Computed values

harmonic transition-state theory on rev-vdW-DF2 run on the reaction Co(iPr-dad)2* → Co(CH3CH(CH3)NCHCNCH(CH3)CH3)(iPr-dad)* + H* on Co/Si-terminated CoSi(100) precovered with 14.1 Si per nm², 1.56 nm² cell, iPr-dad: 1,4-diisopropyl-1,4-diazabutadiene (remark: this method missed its lab check on clean surfaces' barriers; the surface itself rearranges; may be too fast, as any rise to the separated fragments isn't counted) finished: log10 of the forward rate constant in s⁻¹ (200 °C) = 3.8, log10 of the forward rate constant in s⁻¹ (300 °C) = 5.5, log10 of the forward rate constant in s⁻¹ (400 °C) = 6.7, log10 of the reaction probability per collision from the gas (300 °C) = -1.0
HSE06 on r2SCAN geometries run on amorphous mixed oxide of indium, gallium and zinc in the atomic proportions 1:3:6, Zn atom (bonded to 3 O; to 4 O without the defect; 3.00 Å from the defect) at interstitial H (charge -1; as a hydroxyl; nearest metals Zn at 2.5 Å, Ga at 2.5 Å, Zn at 2.5 Å, Ga at 2.7 Å and Zn at 3.0 Å) (remark: such values missed their lab check; a learned potential made the glass; metals trap two of the electrons, and in HSE06 such forms are almost never as stable as charge +1; includes a lasting rearrangement of the glass) finished: quadrupole coupling C_Q of ⁶⁷Zn = 31.3 MHz
rev-vdW-DF2 run on the reaction CF3CO* → CCF3* + O* on Rh(100) (remark: this method missed its lab check) finished: activation barrier from the adsorbed reactant = 1.03 eV
r2SCAN+rVV10 run on w-Al0.67Sc0.33N(0001) capacitor (Mo(110) electrodes, shorted, V = 0), 8 cation planes thick, ordered alloy with zigzag chains of the rarer cation, bcc Mo strained to fit the film, abrupt single-domain model, with Ru in place of the metal of the electrode's first plane at its top interface, polarized toward the top interface (remark: not checked against measurements) finished: mean out-of-plane polar cation-anion offset in the bulk = 0.50 Å
r²SCAN run on Cl on O's site in amorphous In-Zn oxide (In:Zn = 1:2), at an O site originally bonded to Zn at 1.95 Å, Zn at 2.03 Å, In at 2.12 Å, In at 2.51 Å (remark: a learned potential made the glass; not checked against measurements; one site in one model) finished: Fermi level, counted upwards from the conduction band minimum, at which the ion takes two electrons and parts into a neutral O vacancy and a distant ion (charge +1) = 1.07 eV
harmonic transition-state theory on optB88-vdW//rev-vdW-DF2 run on CH3CH(CH3)OH(ads) → CH3CH(CH2)OH(ads) + H(ads) on Mo(110) at a Br precoverage of 5.3 nm⁻², simulation cell of 1.12 nm² in the surface plane (remark: the same calculation in rev-vdW-DF2 missed its lab check on clean surfaces' barriers; any barrier to entering the layer is left out; may be too fast, as any rise to the separated fragments isn't counted) finished: log10 of the reaction probability per collision from the gas (300 °C, if the layer doesn't block it) = -5.1
RPBE//rev-vdW-DF2 run on the reaction CH3CH2I* → C2H5* + I* on Ir(111) precovered with 4.8 I per nm², 1.03 nm² cell (remark: further bonds break past the saddle; the reactant is unbound in this method, so this means little) finished: activation barrier from the adsorbed reactant = 0.63 eV
ωB97M-V/C-PCM//B3LYP-D4 run on the aqueous cleavage of the Si-Si bond of SiH(SiH3)2-SiH3 (a cluster model of silicon) by OH⁻, 1 further explicit water, etchant at 1 mol/L, associative path (remark: this method missed its lab check; with so few waters the separated reactants lie too high, so the etchant seems too reactive) finished: Gibbs energy of the reactant complex relative to the separated reactants (25 °C) = 32.6 kJ/mol, Gibbs energy of the first transition state relative to the separated reactants (Si-O forms, 25 °C) = 16.5 kJ/mol, Gibbs energy of the first intermediate relative to the separated reactants (adduct, 25 °C) = -13.3 kJ/mol, Gibbs energy of the second transition state relative to the separated reactants (Si-Si breaks, 25 °C) = 2.9 kJ/mol, Gibbs energy of the second intermediate relative to the separated reactants (with the bond broken and a new group on the center, 25 °C) = -5.7 kJ/mol, Gibbs energy of the third transition state relative to the separated reactants (H transfer, 25 °C) = -0.8 kJ/mol
optB88-vdW on rev-vdW-DF2 geometries run on bare tetragonal SrTiO3(001), SrO-ended, ordered monolayer of the sulfonic acid C8H18O3S (R-SO3H → RSO3* + H*, R = octyl, H* on a surface anion), packing density 4.95 molecules/nm², 3 per supercell (remark: not checked against measurements) finished: reaction energy per molecule (from the uncoated surface and the gas, negative if favourable) = -3.51 eV
r2SCAN on r2SCAN+rVV10 geometries run on bare β-Si3N4(0001), surface N atom (bonded to 2 Si, and to Si of the adsorbate; 0.2 Å below the adsorbate-free surface's top heavy atom) beside reacted SiH2(NHtBu)2 (split into C8H19N2Si (on N and Si), H (on Si) and 2 × H (on N)), coverage 0.67 per nm² (remark: the surface is metastable, as it has a lower form; other products may be lower) finished: Bader charge of N (ground state) = -2.25 e, Bader charge of N (with the core hole, counting its charge) = -1.70 e
r2SCAN with HSE06 band edges run on ScAl7N8 in Cm, interstitial Si, an ordered alloy (remark: a lower state may be missing; an unsure finite-size correction; the host's gap may be too narrow) finished: transition level above valence band (+2/0) = 3.67 eV, transition level below conduction band (+2/0) = 1.68 eV
r2SCAN+rVV10 run on 4H-SiC (11-20), clean, C atom (in C2H3O2; bonded to 2 O and C, and to C of the surface) of reacted acetic acid (split into C2H3O2 (on C and Si) and H (on C)), surface coverage 0.93 nm⁻² (remark: other products may be lower) finished: bond length C-O = 1.43 Å, bond length C-C = 1.51 Å, bond length C-C (to the surface) = 1.60 Å, height above the adsorbate-free surface's top heavy atom = 1.2 Å